Simulation summary

## amorphous SiO2 with 4.1 OH per nm², reaction Ru(tmm)(CO)3 → Ru(tmm)(CO)2* + CO (Ru(tmm)(CO)3 = tricarbonyl(trimethylenemethane)ruthenium) at a full inhibitor layer of HCOOH (bound by HCOOH + OH* → CHO2* + H2O; 4.1 per nm²), 1.45 nm² cell
r²SCAN+rVV10 results
remark: not checked against measurements; an unconfirmed saddle; one patch of a glass that a learned potential made; the slab has a lower form
transition-state energy (relative to the separated reactants): 1.28 eV
activation barrier (from the adsorbed state): 1.82 eV
shift of the transition-state energy by the inhibitor (inhibited less uninhibited surface, each at its best site): 0.24 eV